Calculated properties

With optB88-vdW//rev-vdW-DF2, we obtain for the reaction Ru(acac)2(CO)2* + H* → Ru(acac)(CO)2* + Hacac* on Ru(0001) (Hacac: acetylacetone (enol), acac: acetylacetonate) (remark: this method puts whole depositions too far uphill) an energy change of the surface reaction, each species adsorbed on its own of -0.97 eV. With DFT-LDA, we obtain for Ca-doped rocksalt GaN with 12.5% cation substitution and charge-compensating vacancies on 4.17% of the nitrogen sites (fully relaxed Ga42Ca6N46 supercell, one special quasi-random structure) (remark: the same calculation in r2SCAN+rVV10 missed its lab check) a relative energy (wurtzite phase = 0) of 522.1 meV per formula unit. With GGA-PBEsol, we obtain for monoclinic (P21/c) HfO2 (clamped to the polar phase's (001) plane at +2% biaxial strain, in its own lowest orientation) (remark: not checked against measurements) an energy above the polar Pca2_1 film of -92.9 meV per formula unit. With ωB97M-V//ωB97X-D3(BJ), we obtain for the gas-phase ligand exchange Pt(CH3)2(cod) + AlH3 → PtH(CH3)(cod) + AlH2(CH3) (cod: 1,5-cyclooctadiene) (remark: not checked against measurements; one step's saddle wasn't found in DFT) a H(TS) − ΣH(isolated starting reactants) at 298 K for step 1 of 2 on the singlet path of -56.2 kJ mol⁻¹. Calculations on the isolated neutral Fe–Pb diatomic system (lowest-lying state found, central collision (b = 0), energy in the centre-of-mass frame) with scalar-relativistic CCSD(T) (remark: not checked against measurements; lacks spin-orbit coupling, which matters here; less sure, as one determinant describes the pair poorly) yield a distance of closest approach at 10 eV of 1.683 Å and a distance of closest approach at 30 eV of 1.440 Å. Calculations on an O atom (bonded to 1 In and 2 Ga; to 1 In and 3 Ga without the defect; 2.10 Å from the defect) at an O vacancy (charge +2; the missing O was bonded to 3 In and 1 Ga; nearest metals In at 2.2 Å, Ga at 2.3 Å, In at 2.5 Å, In at 2.6 Å and Ga at 3.8 Å) in amorphous In-Ga oxide (In:Ga = 1:1) with HSE06 on r2SCAN geometries (remark: such values missed their lab check; a learned potential made the glass) yield an oxygen-17 quadrupolar coupling C_Q of 5.23 MHz. Calculations on the band of the twist of CH2 bonded to C and Si (mixed with the rock of CH3 bonded to C; the higher in wavenumber of 2 such; one mode per cell) at the reacting site after the step O-H* + Si(nPr)Cl3 → O-Si(nPr)Cl2* + HCl on SiO2(101) (α-cristobalite, 4.9 single silanols/nm²) (1.6 nm² surface cell) with GGA-PBEsol (remark: not checked against measurements; the product may have lower forms) yield an integrated IR absorption intensity per cell, polarised along the surface normal of 0.1 km/mol. With transition-state theory on optB88-vdW//r2SCAN+rVV10, we obtain for tetrakis(dimethylamido)hafnium adsorbed on a full inhibitor layer of aniline (bound by aniline + OH* → C6H6N* + H2O; 3.6 per nm²) on wurtzite-structure (B4) CoO(0001) with 5.7 bridging OH per nm², standing in for the native oxide of cobalt (surface cell area 1.40 nm²) (remark: not checked against measurements; this method nearly closes the oxide's gap; with estimated vibrations) an Arrhenius activation energy Ea,des for desorption of the intact molecule, T = 250 °C of 0.92 eV, a log10 of the molecular desorption rate constant in s⁻¹ at 150 °C of 8.2, a log10 of the molecular desorption rate constant in s⁻¹ at 250 °C of 10.3 and a log10 of the molecular desorption rate constant in s⁻¹ at 350 °C of 11.7. Calculations on an O atom (bonded to 2 Ga and 1 Zn; 3.01 Å from the defect) at an O vacancy holding two H (charge 0; as two H on metals; the missing O was bonded to 1 In and 2 Ga; nearest metals Ga at 2.0 Å, Ga at 2.0 Å, In at 2.4 Å, Zn at 2.9 Å and Zn at 3.0 Å) in a-InGaZnO4 with r2SCAN meta-GGA (remark: not checked against measurements; a learned potential made the glass; with the core hole its sign may differ) yield an O 1s binding energy shift without final-state effects, relative to the O average in the defect-free film of 0.47 eV and a defect-induced initial-state shift in the O 1s binding energy of the same atom of 0.26 eV. Calculations on LaCuSi [P63/mmc] (r2SCAN structure) with r2SCAN + Boltzmann transport with a constant mean free path (remark: not checked against measurements) yield a transverse ordinary magnetoresistance Δρ/ρ0 (three-axis mean, B × mean free path = 100 T·nm) of 2.0 %, a transverse ordinary magnetoresistance Δρ/ρ0 (three-axis mean, B × mean free path = 1000 T·nm) of 59 %, a three-axis-averaged longitudinal orbital magnetoresistance at Bλ = 100 T·nm of 0.27 % and a three-axis-averaged longitudinal orbital magnetoresistance at Bλ = 1000 T·nm of 4.5 %. With PBEsol + Landauer transport, we obtain for the MoP (10-14) twin boundary (WC type) (remark: the same calculation in r2SCAN missed its lab check on pure metals' clean boundaries; a lower structure may exist) a RA product of 1.72 fΩ m², a mean electron reflectivity of 56.2 % and a Landauer G/A of 0.3271 ×10¹⁵ S/m². Calculations on Si_N in β-silicon nitride (charge 0, spin 1/2, on the N site with 3 Si at a mean 1.73 Å, about C3h symmetry, nucleus: N with 3 Si at 1.76 Å, 2.83 Å from the atom with the most spin, mean of 2 alike) with r2SCAN on HSE06 geometries (remark: this charge is never the stable one) yield a ¹⁴N nuclear quadrupole coupling constant of -2.20 MHz and a N↑ − N↓ in the atom's Voronoi cell of 0.099 electrons.